A pair made of Ti on the Si site and a H interstitial defect (Ti$_{\mathrm{Si}}$–H$_{\mathrm{i}}$) in β-Si$_3$N$_4$ (N↑ − N↓ equivalent to 0 μB at q = -1 and 1 μB at q = -2) was studied in HISS (remark: such values missed their lab check), where its Franck–Condon shift d$_{FC}$ in charge state -1, from the geometry of charge state -2 equals 0.84 eV, its Huang–Rhys factor S for relaxation in charge state -1 from the geometry of charge state -2 equals 11, its 1D effective phonon energy ħΩ, charge -1, -1/-2 CCD equals 67 meV, its Franck–Condon shift d$_{FC}$ in charge state -2, from the geometry of charge state -1 equals 0.84 eV, its Huang–Rhys factor S for relaxation in charge state -2 from the geometry of charge state -1 equals 11 and its 1D effective phonon energy ħΩ, charge -2, -1/-2 CCD equals 65 meV.
the gas-phase reaction NiCl₂ + (CH₃)₂NNH₂ → Ni(CH₃N(CH₃)NH)Cl + HCl was studied in ωB97X-D3(BJ) (remark: a ground state's spin is unsure), where its Ni-N distance (new bond, first product) equals 1.80 Å, its Mayer bond order (MBO) of the newly formed Ni–N bond in the first product equals 1.27 and its net atomic charge of Ni in the first product by Hirshfeld partitioning equals 0.29 e.
A pair made of Be on the Si site and Mg on the Si site (Be$_{\mathrm{Si}}$–Mg$_{\mathrm{Si}}$) in 4H-SiC [P6$_3$mc, hexagonal] (most stable configuration of each charge state) was studied in DFT-r2SCAN (remark: not checked against measurements), where its lowest principal elastic dipole moment at charge 0 (positive sign: defect expands the lattice) equals 1.5 eV, its middle principal value of the elastic dipole tensor P$_{ij}$ at q = 0 (positive = expands the crystal) equals 11.1 eV and its largest principal value of the elastic dipole tensor in charge state 0 (positive for lattice expansion) equals 11.9 eV.
Within r²SCAN on r²SCAN+rVV10 geometries, a substrate-free Hf$_{0.5}$Zr$_{0.5}$O$_2$ film with a thickness of 8 cation layers, cut parallel to the (101) plane of the polar Pca21 crystal (polar c axis, alternating Hf/Zr planes, 3 × (O → 2 F) per 37 Å² surface cell on each side) (remark: not checked against measurements; includes the effect of the field from its faces' net charge; the bare film is only metastable; it may have no barrier to the lower form; only metastable) is found to have an energy of the exchange reaction between the bare film and HF, evolving H$_2$O, per O replaced by 2 F (negative if exothermic) of -2.273 eV.
Within PBEsol on HSE06 geometries, Hf on Ge's site next to N on O's site in alpha-quartz GeO2 [P3121] (charge +1, spin 1, about C1 symmetry, nucleus: Ge with 3 O at 1.73 Å and 1 N at 1.90 Å, 1.9 Å from the atom with the most spin) (remark: the isotropic part lacks core polarization) is found to have a ⁷³Ge Fermi contact hyperfine interaction of 16.7 MHz and a ⁷³Ge axial hyperfine parameter b (defined by A∥ = a + 2b) of 0.53 MHz.
a substrate-free ZrO$_2$ film with a thickness of 6 cation layers, cut parallel to the (001) plane of the polar Pca21 crystal (1×2 slab, polar c axis, OH⁻ and H⁺ adsorbed on the positive and negative faces respectively (2 each), 1 Mg-for-Zr substitution and 1 O vacancy, counts per 53 Å² cell, dopants mid-slab) was studied in LDA on r²SCAN+rVV10 geometries (remark: not checked against measurements; the doped film is only metastable; includes a rearrangement of a face), where its magnesium dissolution energy (rock-salt MgO in, monoclinic ZrO$_2$ out) equals 0.763 eV per Mg.
the reaction Ru(hfac)2(CO)2* + O* → Ru(hfac)2(CO)* + CO2* on Ru(0001) precovered with 5.0 O per nm² (1.59 nm² cell, hfac: hexafluoroacetylacetonate) was studied in rev-vdW-DF2 (remark: this method missed its lab check on clean surfaces' barriers; the barrier may be too high, as the path starts above the reactants' lowest state; a lower path, on which other bonds change too, may exist), where its energy barrier measured from the isolated adsorbed reactants equals 1.92 eV.
A pair made of Si on the Hf site and a H interstitial defect (Si$_{\mathrm{Hf}}$–H$_{\mathrm{i}}$) in ferroelectric orthorhombic HfO$_2$ (charge 0, spin 1/2, about C1 symmetry, nucleus: Si with 3 O at 1.64 to 1.66 Å and 1 H at 1.88 Å, part of the defect and with the most spin) was studied in DD-PBE0 on HSE06 geometries (remark: this charge is never the stable one; the electron may be partly the host's own), where its net unpaired spin inside the atomic Voronoi polyhedron equals 0.390 electrons.
Within DFT-r2SCAN, interstitial molecular N$_2$ in amorphous In-Ga-Zn-O with In:Ga:Zn of 3:1:2 (remark: a learned potential made the glass; not checked against measurements; a lower hop is often missed; one hop doesn't show how mobile it is) is found to have a site-to-site standard deviation of the lowest activation energy for a single N$_2$ hop (sites beside voids, charge 0) of 0.83 eV.
Within LAK on r²SCAN geometries, an O atom (bonded to 3 In; 1.49 Å from the defect) at interstitial H (charge -1; as a hydroxyl; nearest metals In at 2.6 Å, In at 2.7 Å, Ga at 2.7 Å, In at 2.8 Å and In at 3.0 Å) in amorphous In-Ga-Zn-O (In:Ga:Zn = 2:1:2) (remark: such values missed their lab check; a learned potential made the glass; it may ionize in a larger cell; metals trap two of the electrons, and in HSE06 such forms are almost never as stable as charge +1; includes a lasting rearrangement of the glass; the sign means little, as η is near 1) is found to have an electric quadrupole coupling constant C_Q of the O-17 nucleus of -2.73 MHz.
HCOO/Rh(111) with 1.9 acac nm⁻² preadsorbed (1.57 nm² cell, acac: acetylacetonate) was studied in r²SCAN+rVV10//rev-vdW-DF2 (remark: the same calculation in rev-vdW-DF2 missed its lab check on clean surfaces; the slab's lower magnetic state isn't used; the clean surface's cell may differ in width), where its E$_{ads}$ − E$_{ads}$(clean surface), positive if weaker equals -0.11 eV.
Within B3LYP-D4/C-PCM, the first intermediate in the aqueous cleavage of the Si-N bond of SiF$_3$-NHSiH$_3$ (a cluster model of silicon nitride) by F⁻ (4 further explicit waters, etchant at 1 mol/L, associative path; at this point: adduct) is found to have a length of the Si–N bond to the leaving group of 1.713 Å.
CHCNH(a) → CHCN(a) + H(a) on CoSi$_2$(110)-Co/Si was studied in harmonic transition-state theory on r²SCAN+rVV10//rev-vdW-DF2 (remark: the same calculation in rev-vdW-DF2 missed its lab check on barriers), where its decadic logarithm of the forward rate coefficient in s⁻¹ at 200 °C equals 5.2, its decadic logarithm of the forward rate coefficient in s⁻¹ at 300 °C equals 6.6, its decadic logarithm of the forward rate coefficient in s⁻¹ at 400 °C equals 7.6 and its log₁₀(k_−1/s⁻¹), reverse step, per site with θ = 1 for each reacting adsorbate, T = 300 °C equals 3.6.
A freestanding 1.24-nm-thick (111)-oriented thin film of TiSi$_2$ [Fddd, orthorhombic] (a < b < c setting, 20 atomic layers, Si-terminated on both faces with the cut 0.28 Å above the next Si layer, ordered O adlayer of 4.4 atoms/nm² on the top face, 300 K, current along [10-1]) was studied in DFT-r2SCAN (remark: not checked against measurements; partly reconstructed from the ideal cut; for the clean film: partly reconstructed from the ideal cut), where its fraction of the adsorbate-free film's ballistic conductance along the same lattice direction equals 0.931.
A pair made of N on the O site and an Al vacancy (N$_{\mathrm{O}}$–V$_{\mathrm{Al}}$) in theta-Al$_2$O$_3$ [C2/m, monoclinic] (charge 0, spin 1, on the Al site with 4 O at a mean 1.77 Å and the O site with 3 Al at a mean 1.83 Å, about Cs symmetry, nucleus: Al with 6 O at 1.84 to 2.02 Å, 2.64 Å from the atom with the most spin, mean of 2 alike) was studied in PBEsol on HSE06 geometries (remark: the isotropic part lacks core polarization), where its isotropic ²⁷Al HFCC equals 27.8 MHz and its ²⁷Al anisotropic hyperfine constant b (A∥ = a + 2b) equals 2.45 MHz.
Within PBEsol ΔSCF on HSE06 geometries, an Al atom (bonded to 1 H at 1.63 Å and 3 O at 1.71 to 1.74 Å; bonded to the added H; 2.3 Å into the amorphous Al2O3 from the interface) at an O vacancy with added 2 H (charge 0; 2.2 Å into the amorphous Al2O3 from the interface) in a stack of a-Al$_2$O$_3$ on a-SiO$_2$ (remark: atoms' shifts narrowly missed their lab check; one small model of the interface; the frozen core made Al's shifts 12% off in test molecules) is found to have an Al 2p XPS peak shift toward higher binding energy from the average position inside the amorphous Al$_2$O$_3$ before the defect is introduced of -0.55 eV, an initial-state component of the Al 2p binding-energy shift, referenced to the average peak position inside the pristine a-Al$_2$O$_3$ of -0.47 eV and a screening contribution to the Al 2p binding-energy shift with respect to the average inside the a-Al$_2$O$_3$ without the defect of -0.08 eV.